First-principles data

Y4RuIr2 (R-3m), neutral H interstitial, 28-atom cell / hybrid DFT (HSE06) / DOS within ~0.4 eV of E<sub>F</sub>: 0.416 states/eV per atom
Au<sub>4</sub>In<sub>2</sub>Sb (gold indium antimonide) (#166) / DFT (r2SCAN) (remark: doubtful: it relaxed to a cell whose proportions differ from the given one's by over 8%; without LO-TO splitting) / maximum zone-center phonon frequency (no LO-TO splitting): 142 cm⁻¹
intermetallic HfZr<sub>3</sub>Zn<sub>8</sub> (#156), neutral zirconium vacancy defect (Vac<sub>Zr</sub>) (next to 3 Hf, 12 Zn and 1 Zr), vs. pure elements, 36 atoms/cell / DFT-PBEsol / defect formation energy: 1.99 eV
intermetallic W<sub>3</sub>Cr (#225), (110)-oriented surface, 8.7 Å slab / DFT (r2SCAN) / work function φ: 4.87 eV
VWTa2S8 (P-6m2, no. 187), niobium on the tantalum site, 1 in every 6 substituted / DFT (r2SCAN) / DOS within ~0.4 eV of E<sub>F</sub>: 0.303 states/eV per atom / spin polarisation of the electronic states near the Fermi level: -22.03 % / largest on-site spin moment: 1.003 μB
B2 RhGa (Pm-3m), (110) surface, 8.5 Å film / GAM / work function φ: 4.63 eV
SrPd<sub>2</sub>Si<sub>2</sub> (strontium palladium silicide), (100)-oriented film, thickness ≈ 8 Å, Zn substituted for the outermost Pd / DFT-PBEsol / work function φ: 3.83 eV
Sn<sub>3</sub>Mg<sub>2</sub>Se<sub>2</sub>Te<sub>3</sub> (#71) / PET-MAD-S 1.6 (machine-learned potential) / cell volume per atom: 28.0 Å³ per atom